## PdTa2Ti5 [Fmm2], neutral Ta vacancy defect (v(Ta)), cell size N_atoms = 32
DFT-r2SCAN results
DOS near E_F (about ±0.4 eV): 1.292 states/eV per atom

## Co5Fe3 [P3m1], substitutional Au on the Co site (Au(Co)) (site 1 of 5), Au doping level: 5%
DFT-r2SCAN results
DOS near E_F (about ±0.4 eV): 0.871 states/eV per atom
spin polarization near E_F: -72.88 %
net spin magnetic moment per cell: 67.32 Bohr magnetons
highest spin magnetic moment among all atomic sites: 2.898 Bohr magnetons

## NiPdCo2 [P3m1], substitutional Cu on the Pd site (Cu(Pd)) (next to 3 Co and 9 Pd), Cu doping level: 25%
DFT-PBEsol results
remark: doubtful: the average over energy may be far from the value at the Fermi level itself, and can even change the other way
DOS near E_F (about ±0.4 eV): 1.055 states/eV per atom

## FePdAl2 [P4/mmm]
DFT-PBEsol results
DOS near E_F (about ±0.4 eV): 0.420 states/eV per atom

## ZrAuZn2 [Cmcm]
DFT-PBEsol results
DOS near E_F (about ±0.4 eV): 0.468 states/eV per atom

## ZnCu2GeS2Te2 [Fmm2], neutral Zn-on-Te antisite defect (Zn(Te)), cell size N_atoms = 32
SOGGA results
DOS near E_F (about ±0.4 eV): 0.180 states/eV per atom

## α-YC2
DFT (LDA) results
DOS near E_F (about ±0.4 eV): 0.249 states/eV per atom

## PtNi4Rh3Ag [Cm]
DFT-r2SCAN results
DOS near E_F (about ±0.4 eV): 1.013 states/eV per atom
spin polarization near E_F: -49.47 %
highest spin magnetic moment among all atomic sites: 1.020 Bohr magnetons
ΔE_mix vs. Fmm2 AgRh3Pt5 and Fmm2 AgRh3Ni5: -19.03 meV per atom

## Al3PtTi2 [P63/mmc]
DFT-PBEsol results
DOS near E_F (about ±0.4 eV): 0.956 states/eV per atom
spin polarization near E_F: -2.30 %
G_Hill: 91.50 GPa
VRH Young's modulus: 227.0 GPa
c11: 257.9 GPa
c12: 69.91 GPa

## B2 PdSc, substitutional Ag on the Pd site (Ag(Pd)), Ag doping level: 3.12%
EV93 results
DOS near E_F (about ±0.4 eV): 0.746 states/eV per atom

## B2 AlCo, substitutional Mn on the Al site (Mn(Al)), Mn doping level: 12.5%
WC results
DOS near E_F (about ±0.4 eV): 0.512 states/eV per atom
spin polarization near E_F: 38.17 %
net spin magnetic moment per cell: 4.883 Bohr magnetons
highest spin magnetic moment among all atomic sites: 2.917 Bohr magnetons

## Al3Ga2NiSc3 [P31m], substitutional Cu on the Ga site (Cu(Ga)), substitution level 1/6
r2SCAN+SOC results
DOS near E_F (about ±0.4 eV): 0.346 states/eV per atom

## TlLa3C [Pm-3m], neutral La self-interstitial (La(i)), cell size N_atoms = 35
DFT-PBEsol results
DOS near E_F (about ±0.4 eV): 0.699 states/eV per atom

## GaTi5Sb2 [I4/mcm]
DFT (LDA) results
DOS near E_F (about ±0.4 eV): 0.945 states/eV per atom

## L12 Pt3In [Pm-3m], Sn substituting for Pt, 1 in 24
DFT-PBEsol results
DOS near E_F (about ±0.4 eV): 0.520 states/eV per atom

## Pt3Co13 [P-6m2], substitutional Ga on the Pt site (Ga(Pt)) (site 1 of 2), substitution level 1/9
DFT-r2SCAN results
DOS near E_F (about ±0.4 eV): 0.806 states/eV per atom
spin polarization near E_F: -67.46 %
net spin magnetic moment per cell: 75.37 Bohr magnetons
highest spin magnetic moment among all atomic sites: 2.049 Bohr magnetons